crystal; space group; theory; result
C24H26N2O2Si2; P-1; r2SCAN+rVV10; "hole effective mass at 15° from [101] 1.7 m₀; hole effective mass at 20° from [10−1] 3.4 m₀; effective hole mass at 4 degrees from the direction perpendicular to the a–c plane 16 m₀"
Sc2Mn2Fe15; R-3m; r2SCAN meta-GGA; "magnitude of the Mn quadrupole coupling constant 48.5 MHz; highest-frequency Mn NQR line 14.5 MHz"
Ca3Ru2Ge4 (calcium ruthenium germanide); No. 12; r2SCAN meta-GGA; V/N 20.7 Å³/atom
C10H10CdCl4N2; No. 15; r2SCAN+rVV10; bulk modulus K 27 GPa